First-principles data

Within PBEsol on r²SCAN geometries, dissolved Co in TaN [P-6m2] (rich limits set by the pure elements or spontaneous vacancies, ignoring other compounds) (remark: the same calculation in r2SCAN missed its lab check; this route is in doubt) is found to have an activation energy for N-vacancy-mediated diffusion at equilibrium under Ta-rich conditions, referenced to the most stable site of 6.19 eV and an equilibrium activation energy Q for diffusion via N vacancies in the N-rich limit, measured from its lowest-energy site of 14.20 eV.

Mn impurity in ZrN [Fm-3m, cubic] (rich limits set by the pure elements or spontaneous vacancies, ignoring other compounds) was studied in PBEsol on r²SCAN geometries (remark: the same calculation in r2SCAN missed its lab check), where its activation energy for N-vacancy-mediated diffusion at equilibrium under Zr-rich conditions, referenced to the most stable site equals 3.18 eV and its equilibrium activation energy Q for diffusion via N vacancies in the N-rich limit, measured from its lowest-energy site equals 12.10 eV.